DFT results

Formula  Space group  Functional  Result
Fr2RbBr3  P-3m1  HSE06  theoretical band gap 5.15 eV
BiInS2  C2/c  r2SCAN+rVV10  mean interband ε2 from 800 to 2500 nm 1.4
Sr4Pd2In3  C2/m  r2SCAN  field gradient Vzz (Pd) 7.78 ×10²¹ V/m²; field gradient's asymmetry (Pd) 0.33; quadrupole coupling size (Pd) 124 MHz; highest NQR line (Pd) 36.5 MHz
Yb3BiRu4O14  R-3m  r2SCAN  sizes of spin moments (with spin-orbit coupling, Yb) 0.69 μB; sizes of spin moments (with spin-orbit coupling, Ru) 1.17 μB; net spin moment (with spin-orbit coupling) 0.55 μB per formula unit
NbRuAs  P-62m  r2SCAN  states at the Fermi level 0.75 per eV per atom
Rb3NpPu2S6  C2/m  r2SCAN+rVV10  effective density of valence states at 300 K 6.2e+19 per cm³; distance to the next valence band of its spin 0.08 eV; distance to the valence top of the other spin 2.01 eV
TlFeO3  Pnma  r2SCAN+U  gap slope with pressure 8.9 meV/GPa; theoretical gap slope with log volume -1.61 eV; theoretical least direct gap slope with log volume -1.43 eV; log moment slope with log volume 0.09; hydrostatic bulk modulus 180 GPa
Cs4Au2HBr  P2/m  r2SCAN+rVV10  electrons per atom (filled shells, Br 4p) 5.8; band centre from the valence band top (filled shells, Br 4p) -2.45 eV
Ti3IrO  I4/mcm  r2SCAN  electrons per atom (filled shells, Ti 3d) 2.8; band centre from the Fermi level (filled shells, Ti 3d) -2.33 eV; electrons per atom (filled shells, Ir 5d) 8.0; band centre from the Fermi level (filled shells, Ir 5d) -3.35 eV; electrons per atom (filled shells, O 2p) 4.9; band centre from the Fermi level (filled shells, O 2p) -8.08 eV
GdRu4Sn6  I-42m  r2SCAN  bulk modulus 130 GPa
BeGeBr4  Cmcm  r2SCAN+rVV10  electron mass within layers 0.41 m_e; electron density of states mass 1.9 m_e; effective density of conduction states at 300 K 6.8e+19 per cm³; distance to the next conduction band 0.06 eV; hole mass 0.88 m_e; hole mass within layers 0.61 m_e
C8H16BrCoN4O5  P21/m  r2SCAN+rVV10  hole mass (along b) 1.7 m_e; hole mass (along a) 3.1 m_e
Y2CrS4  Pca21  r2SCAN  theoretical least direct gap 0.37 eV
Fe3Cr2Sn(PO4)6  P1  r2SCAN+U  plasma frequency 0.31 eV; rms Fermi velocity 0.42 ×10⁵ m/s; resistivity times mean free path 243 ×10⁻¹⁶ Ω m²; lowest plasma frequency 0.14 eV; highest plasma frequency 0.48 eV; resistivity times mean free path along best axis 113 ×10⁻¹⁶ Ω m²
Mg3Ir  P63/mmc  r2SCAN  interband ε2 (3 eV) 12; interband ε2 (5 eV) 4.1
Ta2Co5AlB2  P4/mbm  r2SCAN  magnetisation 0.43 T; spin polarisation at Fermi level 79 %